DFT results

triclinic AgCuGeS₃ [P1] by PBEsol+D3(BJ) (remark: doubtful: it includes the strain energy of another functional's geometry) -> formation energy referenced to the Cc phases of Cu₂GeS₃ and Ag₂GeS₃ 6.822 meV/atom